DFT results

HSE06@PBE predicts that layered hexagonal aluminum nitride(10-10) surface (space group P63/mmc) (film 14.3 angstroms in thickness) has an electron affinity of 2.55 eV. Measurements on AlN (P63mc) find an electron affinity of 1.9 eV. PBE+D3(BJ) gives Be2Cd3S4Te(1 0 0) surface (space group I-4m2) (film 3.9 angstroms in thickness) an electron affinity of 3.06 eV. HSE06@PBE predicts that a two-dimensional crystal of Bi2InSbS2Te4 (space group Pm) (1L) (remark: doubtful) has an electron affinity of 4.17 eV. HSE06+D3(BJ) predicts that a (110) film of GaBi (about 11 Å thick, with Sb for the outermost Bi) has an electron affinity of 4.16 eV. r²SCAN predicts that the (110) surface of cristobalite-like GeSe2 (space group I-42d) (10.2 Å film) has an electron affinity of 4.67 eV. GGA-PBEsol predicts that the (001) surface of CsBaI3 (space group Pnma) (10.1 Å film) has an electron affinity of 1.92 eV. PBE0@PBE predicts that the (11-20) surface of Li2NbBiO6 (space group R-3) (7.9 Å film) has an electron affinity of 5.67 eV. GGA-PBEsol predicts that zircon-type thorium orthosilicate(1 1 0) surface (film 5.0 angstroms in thickness) has an electron affinity of 2.99 eV. PBE+D3(BJ) predicts that trigonal tellurium(0001) surface (film 11.9 angstroms in thickness) has an electron affinity of 5.31 eV. Experimentally, Te (P3121) has an electron affinity of 4.6 eV. LDA gives In5GaAs6(0 1 0) surface (space group Cm) (film 13.0 angstroms in thickness) an electron affinity of 4.54 eV. LDA gives Al2CTe(11-20) surface (space group R3m) (film 5.4 angstroms in thickness) an electron affinity of 4.28 eV. GGA-PBE predicts that ordered Cd0.75Zn0.25Se0.5Te0.5(0 1 0) surface (space group Cm) (film 4.4 angstroms in thickness) has an electron affinity of 3.59 eV.